Simulation summary

r2SCAN meta-GGA gives a Ga atom (bonded to 4 O at 1.83 to 1.91 Å) (the higher in coupling of 2 such) in In-Ga-O in the amorphous phase (In:Ga at. ratio 1:2) (no defects, quench #3) (remark: such values missed their lab check; a learned potential made the glass) a C_Q (e²qQ/h) of ⁷¹Ga of 24.8 MHz and an EFG tensor asymmetry of 0.15.

HSE06 on r2SCAN geometries gives a Ga atom (bonded to 4 O; 3.84 Å from the defect) at an O vacancy (charge +2; the missing O was bonded to 3 Ga; nearest metals Ga at 1.8 Å, Ga at 2.3 Å, Ga at 2.4 Å, Ga at 2.5 Å and In at 3.5 Å) in In-Ga-O in the amorphous phase (In:Ga at. ratio 1:5) (remark: such values missed their lab check; a learned potential made the glass) a C_Q (e²qQ/h) of ⁷¹Ga of -17.4 MHz.

LAK on r2SCAN geometries gives a Ga atom (with a share of the trapped electrons; neighbours O at 1.94, 1.96, 2.02 and 2.02 Å; nearest metal Ga at 2.42 Å; 3.49 Å from the defect) at an O vacancy holding one H (charge -1; as H on metal; the missing O was bonded to 3 Ga; nearest metals Ga at 1.9 Å, Ga at 2.0 Å, Ga at 2.2 Å, Ga at 3.0 Å and Ga at 3.2 Å) in a-Ga2O3 (remark: such values missed their lab check; a learned potential made the glass; metals trap two of the electrons) a C_Q (e²qQ/h) of ⁷¹Ga of -17.0 MHz and an EFG tensor asymmetry of 0.39.

LAK on r2SCAN geometries predicts that a Ga atom (neighbours O at 1.85, 1.85 and 1.92 Å; H at 1.54 Å; nearest metal Ga at 3.08 Å; 1.54 Å from the defect) at an O vacancy holding two H (charge 0; as two H on metals; the missing O was bonded to 2 Ga and 1 Zn; nearest metals Ga at 1.7 Å, Ga at 2.9 Å, Ga at 3.1 Å, Zn at 3.6 Å and Ga at 3.7 Å) in amorphous Ga-Zn oxide (Ga:Zn = 1:1) (remark: such values missed their lab check; a learned potential made the glass; includes a lasting rearrangement of the glass) has a C_Q (e²qQ/h) of ⁷¹Ga of -28.4 MHz and an EFG tensor asymmetry of 0.70.

r2SCAN meta-GGA gives a Ga atom (bonded to 4 O; 3.22 Å from the defect) at an O vacancy with one H 2.4 Å away (charge -1; as H on metal; the missing O was bonded to 4 Zn; the metals nearest to the vacant site are Zn at 1.6 Å, Zn at 1.6 Å, Zn at 1.8 Å, Zn at 2.3 Å and Zn at 3.2 Å) in Ga-Zn-O in the amorphous phase (Ga:Zn at. ratio 1:5) (remark: such values missed their lab check; a learned potential made the glass; the structure isn't a minimum in HSE06; it may ionize in a larger cell; metals trap two of the electrons, and in HSE06 such forms are almost never as stable as charge +1) a C_Q (e²qQ/h) of ⁷¹Ga of -14.6 MHz and an EFG tensor asymmetry of 0.13.

LAK on r2SCAN geometries gives a Ga atom (bonded to 4 O; 3.01 Å from the defect) at an O vacancy (charge 0; the missing O was bonded to 2 Ga and 1 Zn; nearest metals Ga at 1.6 Å, Ga at 1.7 Å, Zn at 2.6 Å, Ga at 3.0 Å and Ga at 3.3 Å) in Ga-Zn-O in the amorphous phase (Ga:Zn at. ratio 5:1) (remark: such values missed their lab check; a learned potential made the glass) a C_Q (e²qQ/h) of ⁷¹Ga of 13.1 MHz.

r2SCAN meta-GGA gives a Ga atom (neighbours O at 1.82, 1.86, 1.89 and 1.94 Å; nearest metal In at 3.01 Å; 1.73 Å from the defect) at an O vacancy (charge +2; the missing O was bonded to 3 Ga; nearest metals Ga at 1.7 Å, Ga at 2.3 Å, Ga at 2.3 Å, Ga at 3.4 Å and Ga at 3.6 Å) in amorphous InGaZnO_x (In/Ga/Zn molar ratio 1/4/1) (remark: such values missed their lab check; a learned potential made the glass) a C_Q (e²qQ/h) of ⁷¹Ga of 24.4 MHz and an EFG tensor asymmetry of 0.69.

HSE06 on r2SCAN geometries predicts that a Ga atom (bonded to 4 O at 1.83 to 1.87 Å) in amorphous InGaZnO_x (In/Ga/Zn molar ratio 3/2/1) (no defects, quench #6) (remark: such values missed their lab check; a learned potential made the glass) has a C_Q (e²qQ/h) of ⁷¹Ga of -13.1 MHz.

HSE06 on r2SCAN geometries predicts that a Ga atom (neighbours O at 1.83, 1.86, 1.88, 1.98 and 2.28 Å; nearest metal Ga at 2.88 Å; 2.76 Å from the defect) at interstitial H (charge +1; as a hydroxyl; nearest metals Ga at 2.4 Å, In at 2.6 Å, Ga at 2.7 Å, In at 2.7 Å and Ga at 2.8 Å) in In-Ga-O in the amorphous phase (In:Ga at. ratio 2:1) (remark: such values missed their lab check; a learned potential made the glass) has a C_Q (e²qQ/h) of ⁷¹Ga of 22.5 MHz and an EFG tensor asymmetry of 0.67.

LAK on r2SCAN geometries gives a Ga atom (bonded to 4 O; 3.96 Å from the defect) at interstitial H (charge -1; as a hydroxyl; nearest metals Ga at 2.4 Å, Ga at 2.4 Å, Ga at 2.6 Å, Ga at 2.9 Å and Ga at 3.0 Å) in Ga-Zn-O in the amorphous phase (Ga:Zn at. ratio 2:1) (remark: such values missed their lab check; a learned potential made the glass; metals trap two of the electrons; includes a lasting rearrangement of the glass) a C_Q (e²qQ/h) of ⁷¹Ga of 8.6 MHz.

r2SCAN meta-GGA gives a Ga atom (bonded to 4 O at 1.80 to 1.90 Å) in amorphous InGaZnO_x (In/Ga/Zn molar ratio 2/1/3) (no defects, quench #5) (remark: such values missed their lab check; a learned potential made the glass) a C_Q (e²qQ/h) of ⁷¹Ga of 18.9 MHz and an EFG tensor asymmetry of 0.56.

LAK on r2SCAN geometries predicts that a Ga atom (bonded to 5 O; 3.73 Å from the defect) at an O vacancy with one H 3.9 Å away (charge -1; as H on metal; the missing O was bonded to 1 In and 2 Ga; the metals nearest to the vacant site are In at 1.4 Å, Ga at 1.7 Å, Zn at 2.2 Å, Ga at 2.8 Å and Zn at 3.6 Å) in amorphous In-Ga-Zn oxide (In:Ga:Zn = 1:2:1) (remark: such values missed their lab check; a learned potential made the glass; metals trap two of the electrons, and in HSE06 such forms are almost never as stable as charge +1) has a C_Q (e²qQ/h) of ⁷¹Ga of -16.7 MHz.

HSE06 on r2SCAN geometries gives a Ga atom (bonded to 4 O; 3.60 Å from the defect) at an O vacancy with one H 2.9 Å away (charge -1; as H on metal; the missing O was bonded to 3 In; the metals nearest to the vacant site are In at 1.9 Å, In at 1.9 Å, In at 2.0 Å, Zn at 2.9 Å and Ga at 3.5 Å) in a-InGaZnO4 model prepared by cooling at 3 K/ps (remark: such values missed their lab check; a learned potential made the glass; metals trap two of the electrons, and in HSE06 such forms are almost never as stable as charge +1; includes a lasting rearrangement of the glass) a C_Q (e²qQ/h) of ⁷¹Ga of 16.5 MHz.

LAK on r2SCAN geometries gives a Ga atom (bonded to 5 O; 3.02 Å from the defect) at an O vacancy holding two H (charge 0; as two H on metals; the missing O was bonded to 3 In and 1 Zn; nearest metals Zn at 2.3 Å, In at 2.3 Å, In at 2.4 Å, In at 2.5 Å and In at 3.0 Å) in amorphous InGaZnO_x (In/Ga/Zn molar ratio 1/3/6) (remark: such values missed their lab check; a learned potential made the glass) a C_Q (e²qQ/h) of ⁷¹Ga of -18.8 MHz.

r2SCAN meta-GGA gives a Ga atom (bonded to 4 O; 3.43 Å from the defect) at an O vacancy holding one H (charge +1; as H on metal; the missing O was bonded to 2 In and 2 Ga; nearest metals Ga at 1.9 Å, Ga at 2.4 Å, In at 2.4 Å, In at 2.8 Å and In at 3.4 Å) in amorphous InGaZnO_x (In/Ga/Zn molar ratio 2/3/1) (remark: such values missed their lab check; a learned potential made the glass) a C_Q (e²qQ/h) of ⁷¹Ga of 11.6 MHz and an EFG tensor asymmetry of 0.85.

LAK on r2SCAN geometries gives a Ga atom (bonded to 5 O; 2.30 Å from the defect) at an O vacancy holding two H (charge 0; as two H on metals; the missing O was bonded to 1 Ga and 3 Zn; nearest metals Zn at 1.7 Å, Zn at 2.0 Å, Ga at 2.3 Å, Zn at 2.9 Å and Ga at 3.2 Å) in amorphous InGaZnO_x (In/Ga/Zn molar ratio 1/3/2) (remark: such values missed their lab check; a learned potential made the glass) a C_Q (e²qQ/h) of ⁷¹Ga of 30.7 MHz.

r2SCAN meta-GGA predicts that a Ga atom (bonded to 4 O; 2.29 Å from the defect) at interstitial H (charge -1; as a hydroxyl; nearest metals Ga at 2.3 Å, Zn at 2.5 Å, Ga at 2.5 Å, Ga at 2.8 Å and Zn at 3.0 Å) in amorphous InGaZnO_x (In/Ga/Zn molar ratio 1/1/2) (remark: such values missed their lab check; a learned potential made the glass; metals trap two of the electrons, and in HSE06 such forms are almost never as stable as charge +1; includes a lasting rearrangement of the glass) has a C_Q (e²qQ/h) of ⁷¹Ga of 11.9 MHz and an EFG tensor asymmetry of 0.82.